Simulation summary

PBE+D3(BJ) run on Mg4SnSiO8 in F-43m, +3% biaxial strain in the (001) plane finished: conduction-band effective mass = 0.31 m_0
PBE run on Zr2Fe3Al in P6_3/mmc finished: volume = 14.9 Å3/atom
PBE run on La2NiHfO6 in P4/mmm finished: total magnetic moment per atom = 0.00 μB/atom
r2SCAN run on In2O3 in P-3m1 (remark: doubtful) finished: hole conductivity effective mass (directional harmonic mean) = 1.266 m_0
PBE run on Cd4HgSSe4 in R3m, at 4 GPa finished: volume = 26.9 Å3/atom
MS2 run on SC16 GaAs in Pa-3 finished: calculated band gap = 0.00 eV [measured: GaAs (phase not stated): band gap 1.42 eV (approximate, undoped)]
r2SCAN run on MnCr2Te4 in C2/m finished: total magnetic moment per atom = 0.18 μB/atom
PBE+SOC run on PbAlGeH in P3m1, +3% uniaxial strain along [0001] finished: average DOS within approximately ±0.2 eV of the Fermi level = 0.144 states/eV per atom